Crystal & Symmetry & System & Functional & Nearest-neighbour Na–Cd distance, charge state +1 [Å] \\
\hline
Mg$_{3}$CdTe$_{4}$ & P$\bar{4}$3m & interstitial sodium, chemically ordered alloy & DD-RSH-CAM & 3.00 \\